Calculated properties

Calculations on Cr6AlSn (space group R-3) with r2SCAN + spin-orbit coupling yield a magnetic anisotropy constant of 0.47 MJ/m³ and a magnetic anisotropy energy of 0.061 meV per magnetic atom.

Calculations on monolayer ZrSe2 on Re(0001) with r2SCAN+rVV10 yield a change of vacuum level on adding the sheet of -0.091 eV.

Calculations on a zirconium monovacancy in zirconium(IV) sulfide (ZrS2) (space group R-3m) with r2SCAN+rVV10 with HSE06 band edges yield a unpaired electrons (charge +2) of 0.00, a unpaired electrons (charge +1) of 1, a unpaired electrons (charge 0) of 0.00, a unpaired electrons (charge -2) of 0.00 and a unpaired electrons (charge -4) of 0.00.

Calculations on NiCrV4O12 (space group P1) with r2SCAN+U shifted to the HSE06 gap yield an onset of direct absorption at 10 per μm of 2.80 eV.

With r2SCAN meta-GGA, we obtain for Au2In3Al (space group P-4m2) a field gradient Vzz (Au) of -1.67 ×10²¹ V/m², a field gradient's asymmetry (Au) of 0.42, a quadrupole coupling size (Au) of 22.1 MHz and a highest NQR line (Au) of 11.4 MHz.

With r2SCAN meta-GGA, we obtain for Ir-193 Mossbauer data on Rb3NaIr2O8 (space group C2/m) a quadrupole splitting (Ir) of -1.95 mm/s, a field gradient Vzz (Ir) of -11.8 ×10²¹ V/m² and a field gradient's asymmetry (Ir) of 0.66.

With r2SCAN + spin-orbit coupling, we obtain for CaFeP (space group P4/nmm) an orbital moments (spins along c, Fe) of 0.064 μB and an orbital moments (spins along a, Fe) of 0.057 μB.

With r2SCAN meta-GGA, we obtain for Au-197 Mossbauer data on Y2Pt3AuAl4 (space group P-4m2) a quadrupole splitting (Au) of 0.30 mm/s, a field gradient Vzz (Au) of 2.86 ×10²¹ V/m² and a field gradient's asymmetry (Au) of 0.00.

Calculations on Cu2InAlS4 (space group I-42m) with GW (G₀W₀@r2SCAN) yield a calculated band gap of 1.81 eV.

Calculations on CoPd2Al3 (space group P4/mmm) with r2SCAN + spin-orbit coupling yield an orbital moments (spins along c, Co) of 0.028 μB, an orbital moments (spins along c, Pd) of 0.000 μB and an orbital moments (spins along a, Pd) of 0.002 μB.

With r2SCAN shifted to the HSE06 gap, we obtain for CaCuPtO4 (space group C2/c) a refractive index at 589 nm (at 25° from a) of 2.27, a refractive index at 589 nm (nearly perpendicular to the ac plane) of 2.31 and a refractive index at 589 nm (at 58° from c) of 2.45.

With r2SCAN with HSE06 band edges, we obtain for aluminum at the germanium position in GeSi2O6 (space group C2/c) (under the most favorable growth conditions for the defect) (remark: further charges may be stable) a formation energy with Fermi level in mid gap of 0.68 eV.